Computed values

Formula & Symmetry & Case & Functional & Remark & Surface energy σ [J/m²] \\
\hline
TaNb2WC4 & R3m, rhombohedral & (11-20) surface plane, film thickness 4.7 Å & rev-vdW-DF2 & doubtful: it includes the strain energy of another functional's geometry & 3.43 \\
Sc6As2S & C2/m, monoclinic & (110) surface plane, film thickness 10.6 Å & optPBE-vdW & doubtful: it includes the strain energy of another functional's geometry & 1.46 \\
MgLaCu2Al & I-4m2, tetragonal & (100) surface plane, film thickness 6.2 Å & TM & doubtful: it includes the strain energy of another functional's geometry & 1.34 \\
Rh3Cu4 & I4/mmm, tetragonal & (110) surface plane, film thickness 9.4 Å & SCAN+rVV10 & doubtful: it includes the strain energy of another functional's geometry & 2.48 \\
TiMo2 & I4/mmm, tetragonal & (110) surface plane, film thickness 4.4 Å & r²SCAN+SOC & - & 2.70 \\
CaIrSn & P-62m, hexagonal & (10-10) surface plane, film thickness 6.2 Å & r²SCAN+SOC & - & 1.14 \\
TaW3 & Immm, orthorhombic & (010) surface plane, film thickness 6.7 Å & r2SCAN & - & 3.49 \\
CsCaInBr6 & P312 & (11-20) surface, 3.6 Å film & r2SCAN & - & 0.14 \\
Sc2AsTe & P63/mmc, hexagonal & (11-20) surface plane, film thickness 5.9 Å & PET-MAD-S 1.6 (machine-learned potential) & - & 1.12 \\
HfZr2Ga2 & P4/mbm, tetragonal & (100) surface plane, film thickness 3.6 Å & HSE06 & doubtful: it includes the strain energy of another functional's geometry & 2.28 \\
ordered Zr0.75Ti0.25N & I4/mmm, tetragonal & (100) surface plane, film thickness 9.0 Å & HSE06 & doubtful: it includes the strain energy of another functional's geometry & 1.48 \\
CaCuIn2 & Cmcm, orthorhombic & (010) surface plane, film thickness 10.6 Å & vdW-DF3-opt1 & doubtful: it includes the strain energy of another functional's geometry & 0.77 \\
ordered Hg0.4Zn0.6S0.8Se0.2 & Cm, monoclinic & (010) surface plane, film thickness 7.9 Å & BEEF-vdW & doubtful: it includes the strain energy of another functional's geometry & 0.31 \\
NiAuSn2 & Pmmn, orthorhombic & (010) surface plane, film thickness 9.0 Å & HSE06 & doubtful: it includes the strain energy of another functional's geometry & 0.71 \\
LaPtGe2 & Cmcm, orthorhombic & (001) surface plane, film thickness 4.4 Å & SG4 & doubtful: it includes the strain energy of another functional's geometry & 1.25 \\
CsLaSTe & R3m & (11-20) surface, 4.5 Å film & PBEsol & - & 0.37 \\
Ni8Al & I4/mmm, tetragonal & (001) surface plane, film thickness 5.2 Å & HISS & doubtful: it includes the strain energy of another functional's geometry & 1.29 \\
HfZn2Ga2 & Cmcm, orthorhombic & (110) surface plane, film thickness 7.6 Å & PET-OMat-S (machine-learned potential) & - & 1.31 \\
PdCu2Al & F-43m, cubic & (110) surface plane, film thickness 6.3 Å & r2SCAN & - & 1.55 \\
KTlCl4 & I41/a, tetragonal & (001) surface plane, film thickness 15.1 Å & HSE06 & - & 0.06 \\
NaMoO3F & P21/m, monoclinic & (010) surface plane, film thickness 7.4 Å & r2SCAN & - & 0.41 \\
TiSiO4 & P21/c, monoclinic & (010) surface plane, film thickness 8.8 Å & LDA+U & doubtful: it includes the strain energy of another functional's geometry & 1.48 \\
CdTiTeO6 & P312, trigonal & (11-20) surface plane, film thickness 10.3 Å & HSEsol & doubtful: it includes the strain energy of another functional's geometry & 1.25 \\
ScRuIn & I4mm, tetragonal & (110) surface plane, film thickness 9.5 Å & r²SCAN+D3(BJ) & - & 1.87 \\